With r2SCAN with HSE06 band edges, we obtain for aluminum at the silicon position (AlSi) in Ag2BeSiSe4 (I-4, no. 82) an unpaired-spin count for q = 0 of 1 and an unpaired-spin count for q = -1 of 0.00.

Calculations on nitrogen at the sulfur position (NS) in barium platinum sulfide (BaPt2S3) (P4_12_12, no. 92) (site 4a at 0.74 0.74 0, in the growth that favours it most) with r2SCAN with HSE06 band edges yield a defect formation energy at mid-gap of 2.44 eV.